First-principles data

## gas-phase reaction Ga(OMe)3 + H2S → Ga(OMe)2(SH) + MeOH
PBE0-D3(BJ) results
remark: not checked against measurements; the reactants first form a complex; the barrier from the reactants' complex may be much higher
ΔH^‡ at 298 K for one step, referenced to isolated reactants: -34.1 kJ mol⁻¹
entropy of activation at 298 K and 1 bar (elementary step, from separated reactants): -158 J/(mol K)

## SnO2 (P42/mnm) with Bi on 6.25% of the Sn sites (1.7×10²¹ cm⁻³), periodic array of neutral dopants, at the undoped r2SCAN lattice, no spin-orbit coupling
TASK on r2SCAN geometries results
remark: not checked against measurements; its carriers are neither clearly free nor bound
calculated minority-spin in-gap impurity band centroid above the valence band edge: 2.20 eV
calculated E_bottom(in-gap impurity band, minority spin) − E_VBM: 1.66 eV
calculated energy above Ev of the top of the minority-spin impurity band in the band gap: 2.35 eV
in-gap impurity band (IB) occupancy for minority spin: 2 %
Bi contribution to the minority-spin impurity band in the band gap: 32 %
fraction of the minority-spin in-gap impurity band localized on the nearest neighbors of Bi: 48 %

## amorphous In-Ga-O with In:Ga = 1:1, O atom (bonded to 3 In and 1 Ga at 2.12 to 2.22 Å), defect-free, melt-quenched sample 3
r²SCAN results
remark: such values missed their lab check; a learned potential made the glass
¹⁷O NMR quadrupolar coupling parameter C_Q: 3.19 MHz
asymmetry ηQ of the quadrupole coupling tensor: 0.55

## inward migration of atomic hydrogen at the (111) surface of iridium, the most weakly bound atom of an adsorbed layer of 15.5 H atoms/nm² (9 per cell), with the others left on the surface, from its most stable site up to 2.15 Å deep to that 2.15 to 4.3 Å deep, no tunneling
BEEF-vdW + harmonic transition-state theory on rescaled rev-vdW-DF2 geometries and vibrations results
remark: not checked against measurements
common logarithm of the first-order rate constant (s⁻¹) at 200 °C: 7.0
common logarithm of the first-order rate constant (s⁻¹) at 300 °C: 8.1
common logarithm of the first-order rate constant (s⁻¹) at 400 °C: 8.8

## dipolar dissociation (DD) channel e⁻ + TiH2F2 → H⁻ + [TiHF2]⁺ + e⁻ (gas phase)
B2GP-PLYP-D3(BJ)//ωB97X-D3(BJ) results
remark: not checked against measurements
thermochemical threshold at 0 K: 10.80 eV

## dissociative ionization of gaseous Co(SiH3)(CO) to Co(CO)⁺ + SiH3 + 2e⁻ by electron impact
PBE0-D3(BJ)//ωB97X-D3(BJ) results
remark: not checked against measurements
thermochemical threshold at 0 K: 9.53 eV

## Si(001)-(2×1)-H surface, reaction Si2H6(g) + H* → SiH3* + SiH4(g) (exchange with a surface group; the molecule's Si atom gives one of its own H atoms to the leaving group, and takes the surface's) at a surface Si atom, surface supercell of 2.36 nm²
rev-vdW-DF2//r2SCAN+rVV10 results
remark: not checked against measurements
Ea from the adsorbed state: 1.76 eV
saddle-point energy relative to the separated reactants: 1.41 eV
Ea,rev (from adsorbed products): 1.86 eV
effective energy barrier including the desorption step (largest climb from any state to any later state): 1.76 eV

## the reaction MoCp(CO)(NO)* → Mo(CO)(NO)* + (Cp)* on Mo(321)
RPBE//rev-vdW-DF2 results
remark: the barrier may be too low, as DFT didn't follow the whole path; the saddle is mainly another motion than the bond's breaking
intrinsic activation energy of the surface step, from the adsorbed reactant: 0.27 eV

## LaF3(0001), reaction La(OiPr)* + F* + iPrOH(g) → La(OiPr)2* + HF(g) at a top La atom (originally bonded to 9 F), cell area 1.33 nm²
ωB97M-V//r2SCAN+rVV10 results
remark: not checked against measurements
reaction energy for uptake of the ligand: 0.34 eV

## NiSi (space group Pnma), Al migration by the vacancy mechanism, on Si's site, paired with a vacancy of Si, axes b < a < c
optB86b-vdW on r2SCAN geometries results
remark: the same calculation in r2SCAN missed its lab check; an upper bound
extrinsic diffusion activation energy (fixed vacancy concentration): 1.48 eV

## polar orthorhombic (Pca21) ZrO2 with Al on 12.5% of the cation sites and compensating vacancies on 3.12% of the O sites, with the dopants filling adjacent cation planes in turn, normal to the polar phase's a axis, stress-free, Zr28Al4O62 cell, single domain, axis 1 the long one and 3 along the polarization as counted from fluorite
GGA-PBEsol results
remark: not checked against measurements; the polar phase is strongly distorted
piezoelectric coefficient e33: -1.60 C/m²
piezoelectric coefficient e31: 0.66 C/m²
piezoelectric coefficient e32: -2.75 C/m²
piezoelectric coefficient e15: 0.03 C/m²
piezoelectric coefficient e24: 1.21 C/m²

## monoclinic hafnia, N_i–N_i, charge +1, spin 1/2, about C1 symmetry, nucleus: Hf with 7 O at 2.04 to 2.52 Å and 2 N at 2.12 to 2.64 Å, 2.12 Å from the atom with the most spin
PBEsol on HSE06 geometries results
remark: this charge is never the stable one; the isotropic part lacks core polarization
¹⁷⁷Hf isotropic hyperfine parameter a_iso: 35.8 MHz
dipolar ¹⁷⁷Hf hyperfine coupling constant T (A∥ = a_iso + 2T): 3.01 MHz

## gas-phase dissociation C4H2⁻ → C2H⁻ + C2H, parent molecule: butadiyne
ωB97M-V//ωB97X-D3(BJ) results
remark: not checked against measurements; the ion is at best metastable
ΔE of dissociation at 0 K: 3.72 eV

## β-phase Si3N4(0001) (areal densities: OH 6.0 nm⁻², NH 6.0 nm⁻²), ordered monolayer of the silanetriol C11H26O4Si (O-H* + R-Si(OH)3 → O-Si(OH)2R* + H2O, R = 11-hydroxyundecyl), 2 × 10¹⁴ molecules/cm², 1 per cell
optB88-vdW on rev-vdW-DF2 geometries results
remark: this kind of calculation missed its lab check; such changes were mostly too negative; the silanes aren't cross-linked
work function shift ΔΦ on coating (vacuum-level step, excluding band bending): -0.80 eV

## TiO2 (anatase, (101) surface, no adsorbates), ordered monolayer of the phosphonic acid C11H25O4P (R-PO(OH)2 → RPO3H* + H*, R = 11-hydroxyundecyl, H* on a surface anion), 3.45 × 10¹⁴ molecules/cm², 2 per cell
rev-vdW-DF2 results
remark: this kind of calculation missed its lab check; such changes were mostly too negative
work function shift ΔΦ on coating (vacuum-level step, excluding band bending): -1.66 eV

## V_O near the a-HfO2/a-SiO2 interface, 2.0 Å into the amorphous HfO2 from interface 1, total charge 0, reaction: among the atoms of the O vacancy + H2, a step that breaks Hf-H, Hf-O, Hf-H, Hf-O, Hf-O and Hf-H and forms Hf-O, Hf-H, Hf-O, Hf-O, Hf-O, Hf-O, Hf-H, Hf-H and O-Si
RPBE results
remark: one path at one site in one model; a more direct path may be much lower; may include a change elsewhere in the stack; a doubtful saddle; no saddle lies above both ends; not checked against measurements
energy of the transition state with respect to the neutral site plus free H2: 0.62 eV

## tetragonal STO, point defect Y_Ti, charge -1, atom: Sr with 12 O at 2.60 to 2.99 Å, 3.4 Å from the defect
r²SCAN results
Sr Bader charge q (ground state): 1.62 e
Sr Bader charge variation ΔQ with respect to the perfect lattice: -0.01 e

## calcium- and zirconium-codoped wurtzite AlN, with 8.33% and 8.33% of cation sites occupied, respectively, film orientation (0001), +1% biaxial strain, single quasi-random Al40Ca4Zr4N48 supercell, mono-domain
DFT-LDA results
remark: not checked against measurements
C11: 310 GPa
C12: 134 GPa
C13: 121 GPa
C33: 249 GPa
C44: 100 GPa

## Ga/Ta co-substituted Pca2₁ HfO2 (Ga on 12.5% of cation sites, Ta on 12.5% of cation sites), mechanically free, single Hf24Ga4Ta4O64 SQS, monodomain, long axis as 1, polarization as 3, sign of P taken from the fluorite reference
GGA-PBEsol results
remark: not checked against measurements
C11: 268 GPa
C22: 359 GPa
C33: 374 GPa
C23: 124 GPa
C13: 76 GPa
C12: 97 GPa

## hydroxylated α-Al2O3(0001) (15.3 bridging OH/nm²), Mg atom (bonded to 5 C, and to 2 O of the surface) of intact adsorbed MgCp2, 0.73 nm⁻² coverage
r2SCAN ΔSCF on r2SCAN+rVV10 geometries results
remark: not checked against measurements; partly dissociated, with a bond stretched by over 18%
core-level Mg 2p3/2 binding-energy shift (relative to Mg bonded to 10 C in gaseous MgCp2): -1.45 eV
initial-state part of the Mg 2p3/2 shift (relative to Mg bonded to 10 C in gaseous MgCp2): -0.62 eV
final-state (screening) part of the Mg 2p3/2 shift (relative to Mg bonded to 10 C in gaseous MgCp2): -0.83 eV

## Li–Co pair (neutral atoms, isolated), Φ = V/VC, with VC the bare-nucleus Coulomb repulsion, lowest electronic state found
scalar-relativistic r2SCAN results
remark: not checked against measurements
Coulomb screening factor for atoms 0.3 Å apart: 0.182
Coulomb screening factor for atoms 0.35 Å apart: 0.143
Coulomb screening factor for atoms 0.4 Å apart: 0.114
Coulomb screening factor for atoms 0.45 Å apart: 0.0930

## adsorbed NH2 layer on the Si-terminated (021) surface of C49-phase TiSi2 (lattice constants a < c < b), A = 1.36 nm²
rev-vdW-DF2 results
remark: the surface itself rearranges; lies above a mixture of thinner and denser layers in rev-vdW-DF2
φ (coverage 8.8 nm⁻²): 2.79 eV
average Bader charge per adsorbate at a coverage of 8.8 nm⁻²: -0.77 e

## Si on C's site near the interface of SiO2 on the polar faces of 4H-SiC, 0.4 Å into the 4H-SiC from interface 2, the C face, (000-1), of 4H-SiC against SiO2, at a site bonded to 4 Si
HISS results
remark: one site in one model; a metastable level in HSE06; includes a wider rearrangement of the stack; not converged with the cell's size; the same calculation in HSE06 missed its lab check
-1/-2 CTL referenced to the 4H-SiC VBM: 3.35 eV

## gaseous SbHCl2, name: dichlorohydridoantimony
r2SCAN-D4//ωB97X-D3(BJ) results
remark: not checked against measurements
IP_vert: 9.89 eV
first adiabatic ionization energy (cation relaxes to a rearranged structure): 9.11 eV
vertical electron affinity (VEA): 0.34 eV
adiabatic electron affinity Eea: 1.89 eV
vertical detachment energy of the anion: 3.46 eV

## Si–Si bond breaking by HF attack on Si(SiH3)(OH)2-SiH3 in water (cluster model for Si), 3 additional explicit H₂O, etchant at 1 mol L⁻¹, associative reaction path
PBE0-D3(BJ)/SMD//B3LYP-D4 results
remark: this method missed its lab check
Gibbs free energy of the reactant complex relative to the separated reactants at 25 °C: 15.3 kJ mol⁻¹
ΔG(separated reactants → TS1) for Si-F formation with 2 H transfers at 25 °C: 56.4 kJ mol⁻¹
ΔG(separated reactants → intermediate adduct) at 25 °C: 38.6 kJ mol⁻¹
Gibbs energy at 25 °C of the second activated complex (Si–Si bond scission and 2 hydrogen transfers) taking the separated reactants as zero: 73.2 kJ mol⁻¹
Gibbs energy ΔG of the post-reactive complex relative to the reactants at infinite separation (25 °C): -93.4 kJ mol⁻¹

## rock salt GaN with Zn on 8.33% of the cation sites and Ta on 4.17% of the cation sites, stress-free, one quasi-random Ga42Zn4Ta2N48 cell
GGA-PBEsol results
remark: the same calculation in r2SCAN+rVV10 missed its lab check
energy difference from the wurtzite phase, E − E_wurtzite: 759.7 meV per formula unit

## pristine RuAl(110), S atom (bonded to H and C, and to 2 Ru of the surface) of intact adsorbed BuSH, 1.00 nm⁻² coverage
r2SCAN ΔSCF on r2SCAN+rVV10 geometries results
remark: its lab check passed, but had no case like this; at best metastable, as a reacted form is lower
binding energy of the S 2p3/2 photoemission line (zero at the Fermi level, calibrated using one measured line): 164.13 eV

## SiN_ads → N_ads + Si_ads on the (211) surface of rhodium
harmonic transition-state theory on r2SCAN+rVV10//rev-vdW-DF2 results
remark: the same calculation in rev-vdW-DF2 missed its lab check on barriers; the slab's lower magnetic state isn't used
decadic logarithm of the forward rate coefficient in s⁻¹ at 200 °C: 3.7
decadic logarithm of the forward rate coefficient in s⁻¹ at 300 °C: 5.4
decadic logarithm of the forward rate coefficient in s⁻¹ at 400 °C: 6.5
log10 of the reverse rate constant in s⁻¹ at 300 °C, per site at unit coverages: -0.4

## Hg3Tl (space group Pm-3m), r²SCAN geometry
GGA-PBEsol results
vF (Fermi-surface average): 13.0 ×10⁵ m/s

## single Ni atom on freestanding 1H-WSe2 monolayer with two adjacent Se column vacancies (four Se atoms missing)
RPBE on r2SCAN+rVV10 geometries results
remark: the same calculation in r2SCAN+rVV10 missed its lab check
binding energy at the most stable site, relative to the free atom (positive = bound): 3.43 eV
saddle-point energy for permeation relative to the free atom: -2.26 eV
ΔE_min (ref. adatom on pristine sheet): -1.41 eV
transition-state energy for passing through the sheet, relative to an adatom on the pristine sheet: -0.24 eV

## Y-substituted polar orthorhombic ZrO2 with Y on 6.25% of cation sites and 1.56% of the O sites vacant to compensate it, ε = +2% (biaxial), (111) film, Zr30Y2O63 SQS supercell, uniform P reversal along the tetragonal-mediated path
HSE06 on r2SCAN+rVV10 geometries results
remark: not checked against measurements; the tetragonal structure is distorted
ferroelectric switching barrier: 20.7 meV per formula unit

## aluminum-doped HfO2, monoclinic P21/c polymorph, 12.5% cation-site substitution, 3.12% of O sites vacant as compensation, film constrained in plane to the (001) net of the polar phase, biaxially strained by -2%, own lowest-energy orientation, alloy modeled by one Hf28Al4O62 SQS
DFT-LDA results
remark: not checked against measurements
smallest pseudocubic lattice constant: 4.838 angstrom
intermediate pseudocubic lattice constant: 5.079 angstrom
longest pseudocubic lattice parameter: 5.214 angstrom